DFT results

formula	system	method	V–H distance (center to ligand) [Å]	shortest centre–ligand V–N bond distance [Å]	maximum V–N distance (central atom to ligand) [Å]	narrowest H–V–N angle [deg]	largest hydrogen–vanadium–nitrogen bond angle [deg]	min ∠N-V-N [deg]
gaseous VH(NHMe)3	name: hydridotris(methylamido)vanadium	ωB97X-D3(BJ)	1.653	1.828	1.837	105	108	109